Compound & Symmetry & Case & Theory & Adsorption energy of whole H2O in r2SCAN [eV] \\
\hline
(10$\bar{1}$0) Ti$_2$SnN surface & P6$_3$/mmc & - & r2SCAN & -0.81 \\
Co2Ni5 & C2/c & (201) surface & r2SCAN & -0.50 \\
TlHf2S4 & P21/m & (101) surface & r2SCAN & -0.82 \\
(02$\bar{2}$1) In$_9$Sn$_7$OTe$_{15}$ surface & R3m & - & r2SCAN & -0.38 \\
(001) Mn$_2$Ir$_3$Pd$_2$ surface & I4/mmm & - & r2SCAN & -0.31 \\
Zr8N9 & P-3m1 & (0001) surface & r2SCAN & -0.44 \\
(100) Ga$_5$GeBiAs$_3$ surface & Cm & - & r2SCAN & -0.69 \\
(113) Cu$_{13}$Ge$_2$ surface & P$\bar{1}$ & - & r2SCAN & -0.31 \\
(001) Pb$_3$Bi$_{24}$ThTe$_{12}$Se$_{12}$S$_4$ surface & Cm & - & r2SCAN & -0.44 \\
Ti2InN & P63/mmc & (10-10) surface & r2SCAN & -0.81 \\
(001) Pb$_5$Bi$_{21}$MnThTe$_{20}$Se$_4$S$_4$ surface & Cm & - & r2SCAN & -0.70 \\
(130) Ta$_3$ZnN surface & Cmcm & - & r2SCAN & -0.81 \\